Simulation summary

When Ba-substituted perovskite SrTiO3 (1 Ba on Sr sites per 4 formula units) ((001) film at +1% biaxial strain, space group Pm, pseudocubic axes a ≤ b) is calculated with DFT (LDA) (remark: the same calculation in PBEsol on the r2SCAN+rVV10 structure missed its lab check; for one orientation of the dopants), the a-axis high-frequency permittivity ε∞ is 6.07, the ε∞ along b is 6.07 and the optical dielectric constant along the c axis is 6.35.
When the reaction Si(nPr)(OMe)3 → Si(nPr)(OMe)2* + OMe* (Si(nPr)(OMe)3 = trimethoxy(propyl)silane) on bare Pt(111) (1.07 nm² cell) is calculated with r2SCAN+rVV10 (remark: its electronic state is in doubt), the Si–O separation at the saddle point for the bond that breaks is 2.30 angstrom and the lower bound on the imaginary frequency along the reaction coordinate at the transition state is 90 1/cm.
We ran r2SCAN+rVV10 on Gd-doped, O-deficient tetragonal ZrO2 (P42/nmc) with Gd on 12.5% of cation sites and compensating vacancies on 3.12% of O sites (clamped to the polar phase's (111) plane at -2% biaxial strain, in its own lowest orientation, one quasi-random Zr28Gd4O62 cell) (remark: this method missed its lab check; the tetragonal cell is distorted, and is tetragonal only on average) and found that its average clamped static dielectric constant is 34.9, its out-of-plane static permittivity at fixed strain, fourfold axis about 55° from the film normal is 40.6, its smallest principal value of εr^S (static) is 25.9, its ε2^S (static, ε1^S ≤ ε2^S ≤ ε3^S, principal values) is 35.7 and its greatest principal value of the static relative permittivity tensor at zero strain change is 43.1.
We ran PBE0-D3(BJ) on r2SCAN+rVV10 geometries on the reaction Si-CH3 + NH3 → Si-NH2 + CH4 of one molecule with one Si-CH3 bond in low-k organosilicate glass (SiCOH) with a 2:3 CH3:Si ratio (Si27C18O45H54 supercell) (at one 1.84 Å bond picked as typical, with the attacked Si bonded to 3 O and 1 C, and the leaving C to 3 H and 1 Si at angles of 109°, 111° and 113° to the bond) (remark: the same calculation in r2SCAN+rVV10 missed its lab check on reaction energies; the glass is a bond-switching model) and found that its net reaction energy (zero at infinitely separated molecule and glass, byproduct evolved as free gas, exothermic negative) is -0.64 eV.